Within HSE06 on r2SCAN geometries, an H atom (of a hydroxyl; nearest O at 0.980 and 1.89 Å; its O has In at 2.26 Å (which has 6 O), In at 2.28 Å (5 O), In at 2.33 Å (6 O)) at interstitial H (charge +1; as a hydroxyl; nearest metals In at 2.7 Å, In at 2.7 Å, Ga at 2.8 Å, In at 2.8 Å and In at 2.9 Å) in a-InGaO (In:Ga = 1:1) (remark: such values missed their lab check, which had only other elements; a learned potential made the glass; includes a lasting rearrangement of the glass) is found to have a C_Q (e²qQ/h) of ²H of 0.252 MHz and an electric field gradient asymmetry parameter of 0.04.